Calculated properties

| formula | space group | theory | result |
|---|---|---|---|
| SrSiF | R-3m | DFT (r2SCAN) | Sr-site V_zz -1.63 ×10²¹ V/m²; strontium electric field gradient (EFG) asymmetry parameter 0.00; modulus of the strontium nuclear quadrupole coupling e²Qq/h 12.0 MHz; highest ν_NQR(Sr) 2.00 MHz; Si-site V_zz -3.99 ×10²¹ V/m²; silicon electric field gradient (EFG) asymmetry parameter 0.00 |
| Pd-In-Sn compound PdIn₆Sn₂ | Amm2, No. 38 | DFT (r2SCAN) | Pd-site V_zz -1.87 ×10²¹ V/m²; palladium electric field gradient (EFG) asymmetry parameter 0.94; modulus of the palladium nuclear quadrupole coupling e²Qq/h 29.8 MHz; highest ν_NQR(Pd) 7.96 MHz; Sn-site V_zz -5.03 ×10²¹ V/m²; tin electric field gradient (EFG) asymmetry parameter 0.70 |
| Y-Ni-Zn compound YNi₂Zn | P6₃/mmc, No. 194 | DFT (r2SCAN) | Zn-site V_zz 7.77 ×10²¹ V/m²; zinc electric field gradient (EFG) asymmetry parameter 0.00; modulus of the zinc nuclear quadrupole coupling e²Qq/h 22.9 MHz; highest ν_NQR(Zn) 6.87 MHz |
| calcium iron phosphide (CaFeP) | P4/nmm, No. 129 | r²SCAN+rVV10 | P-site V_zz 2.69 ×10²¹ V/m²; phosphorus electric field gradient (EFG) asymmetry parameter 0.00 |
| strontium hafnium zirconium oxide (Sr₄HfZr₃O₁₂) | P1̄, No. 2 | DFT (r2SCAN) | Hf-site V_zz 2.90 ×10²¹ V/m²; hafnium electric field gradient (EFG) asymmetry parameter 0.46; modulus of the hafnium nuclear quadrupole coupling e²Qq/h 236 MHz; highest ν_NQR(Hf) 49.5 MHz |
| Cu₃(PO₄)₂ | P2₁/c, No. 14 | r²SCAN+U | P-site V_zz -2.18 ×10²¹ V/m²; phosphorus electric field gradient (EFG) asymmetry parameter 0.95 |
| Rb2HfCl4F2 | C2/m | r²SCAN+rVV10 | Rb-site V_zz 2.68 ×10²¹ V/m²; rubidium electric field gradient (EFG) asymmetry parameter 0.81; modulus of the rubidium nuclear quadrupole coupling e²Qq/h 8.67 MHz; highest ν_NQR(Rb) 4.79 MHz; Hf-site V_zz -39.2 ×10²¹ V/m²; hafnium electric field gradient (EFG) asymmetry parameter 0.04 |
| calcium lanthanum aluminum nitride (CaLa₂AlN) | P4/mmm, No. 123 | r²SCAN+rVV10 | N-site V_zz 1.85 ×10²¹ V/m²; nitrogen electric field gradient (EFG) asymmetry parameter 0.00; modulus of the nitrogen nuclear quadrupole coupling e²Qq/h 0.916 MHz; highest ν_NQR(N) 0.687 MHz |
| Ti-Mn-Ag compound Ti₃Mn₂Ag | P4/mmm, No. 123 | DFT (r2SCAN) | Mn-site V_zz 2.43 ×10²¹ V/m²; manganese electric field gradient (EFG) asymmetry parameter 0.00; modulus of the manganese nuclear quadrupole coupling e²Qq/h 19.4 MHz; highest ν_NQR(Mn) 5.81 MHz; Ag-site V_zz -7.83 ×10²¹ V/m²; silver electric field gradient (EFG) asymmetry parameter 0.00 |
| Ba-Sr-Mg-Sn compound BaSrMg₂Sn₂ | P3̄m1, No. 164 | DFT (r2SCAN) | Sn-site V_zz 0.36 ×10²¹ V/m²; tin electric field gradient (EFG) asymmetry parameter 0.00 |
| BaLaAgSe₂S | Cmcm, No. 63 | r²SCAN+rVV10 | Ag-site V_zz -1.85 ×10²¹ V/m²; silver electric field gradient (EFG) asymmetry parameter 0.61; Ba-site V_zz -2.09 ×10²¹ V/m²; barium electric field gradient (EFG) asymmetry parameter 0.08; modulus of the barium nuclear quadrupole coupling e²Qq/h 11.9 MHz; highest ν_NQR(Ba) 5.97 MHz |
| Tl3PaSb3S8 | R-3m | r²SCAN+rVV10 | Tl-site V_zz -7.93 ×10²¹ V/m²; thallium electric field gradient (EFG) asymmetry parameter 0.60; Sb-site V_zz 3.44 ×10²¹ V/m²; antimony electric field gradient (EFG) asymmetry parameter 0.86; modulus of the antimony nuclear quadrupole coupling e²Qq/h 45.1 MHz; highest ν_NQR(Sb) 12.2 MHz |
| Ba-Ir-In compound Ba₃IrIn₂ | C2/c, No. 15 | DFT (r2SCAN) | In-site V_zz -18.8 ×10²¹ V/m²; indium electric field gradient (EFG) asymmetry parameter 0.23; modulus of the indium nuclear quadrupole coupling e²Qq/h 351 MHz; highest ν_NQR(In) 58.2 MHz |
| CrPo2 | Pnnm | r²SCAN+rVV10 | Cr-site V_zz -0.76 ×10²¹ V/m²; chromium electric field gradient (EFG) asymmetry parameter 0.55; modulus of the chromium nuclear quadrupole coupling e²Qq/h 2.77 MHz; highest ν_NQR(Cr) 1.45 MHz; Po-site V_zz 73.3 ×10²¹ V/m²; polonium electric field gradient (EFG) asymmetry parameter 0.32 |
| lithium palladium oxide (Li₈PdO₆) | R3̄, No. 148 | DFT (r2SCAN) | O-site V_zz 12.2 ×10²¹ V/m²; oxygen electric field gradient (EFG) asymmetry parameter 0.09; modulus of the oxygen nuclear quadrupole coupling e²Qq/h 7.54 MHz; highest ν_NQR(O) 2.26 MHz |
| cadmium thorium iodide (CdThI₆) | P3̄1m, No. 162 | r²SCAN+rVV10 | I-site V_zz 22.3 ×10²¹ V/m²; iodine electric field gradient (EFG) asymmetry parameter 0.92; modulus of the iodine nuclear quadrupole coupling e²Qq/h 371 MHz; highest ν_NQR(I) 99.3 MHz |
| LaCu₂Sb₂O₄Te₂ | I4/mmm, No. 139 | r²SCAN+rVV10 | La-site V_zz -16.0 ×10²¹ V/m²; lanthanum electric field gradient (EFG) asymmetry parameter 0.00; modulus of the lanthanum nuclear quadrupole coupling e²Qq/h 79.5 MHz; highest ν_NQR(La) 17.0 MHz; Cu-site V_zz 0.68 ×10²¹ V/m²; copper electric field gradient (EFG) asymmetry parameter 0.00 |
| PtC10N2H10Cl2 | P-1 | r²SCAN+rVV10 | N-site V_zz -3.47 ×10²¹ V/m²; nitrogen electric field gradient (EFG) asymmetry parameter 0.09; modulus of the nitrogen nuclear quadrupole coupling e²Qq/h 1.72 MHz; highest ν_NQR(N) 1.33 MHz; Cl-site V_zz 20.7 ×10²¹ V/m²; chlorine electric field gradient (EFG) asymmetry parameter 0.12 |
| LiHgSBr | Pmma, No. 51 | r²SCAN+rVV10 | Li-site V_zz 0.062 ×10²¹ V/m²; lithium electric field gradient (EFG) asymmetry parameter 0.57; modulus of the lithium nuclear quadrupole coupling e²Qq/h 0.060 MHz; highest ν_NQR(Li) 0.031 MHz; S-site V_zz -14.5 ×10²¹ V/m²; sulfur electric field gradient (EFG) asymmetry parameter 0.37 |
| Cu-Au-Zn compound CuAu₃Zn₂ | Cmmm, No. 65 | DFT (r2SCAN) | Cu-site V_zz 0.37 ×10²¹ V/m²; copper electric field gradient (EFG) asymmetry parameter 0.23; modulus of the copper nuclear quadrupole coupling e²Qq/h 1.97 MHz; highest ν_NQR(Cu) 0.991 MHz |
| titanium tungsten arsenide (TiWAs₄) | Cm, No. 8 | DFT (r2SCAN) | Ti-site V_zz -2.45 ×10²¹ V/m²; titanium electric field gradient (EFG) asymmetry parameter 0.07; modulus of the titanium nuclear quadrupole coupling e²Qq/h 14.6 MHz; highest ν_NQR(Ti) 3.14 MHz; W-site V_zz -17.0 ×10²¹ V/m²; tungsten electric field gradient (EFG) asymmetry parameter 0.75 |
| Pd-Au-Zn compound Pd₂Au₃Zn₄ | C2/m, No. 12 | DFT (r2SCAN) | Pd-site V_zz 4.88 ×10²¹ V/m²; palladium electric field gradient (EFG) asymmetry parameter 0.30; modulus of the palladium nuclear quadrupole coupling e²Qq/h 77.8 MHz; highest ν_NQR(Pd) 22.9 MHz |
| Y-Ag-Ga-Al compound YAgGa₂Al | I4̄m2, No. 119 | DFT (r2SCAN) | Y-site V_zz 3.12 ×10²¹ V/m²; yttrium electric field gradient (EFG) asymmetry parameter 0.00; Ag-site V_zz -4.13 ×10²¹ V/m²; silver electric field gradient (EFG) asymmetry parameter 0.00; Ga-site V_zz -0.54 ×10²¹ V/m²; gallium electric field gradient (EFG) asymmetry parameter 0.48 |
| nickel arsenide (Ni₂As) | P4/nmm, No. 129 | DFT (r2SCAN) | As-site V_zz -7.08 ×10²¹ V/m²; arsenic electric field gradient (EFG) asymmetry parameter 0.00; modulus of the arsenic nuclear quadrupole coupling e²Qq/h 53.3 MHz; highest ν_NQR(As) 26.6 MHz |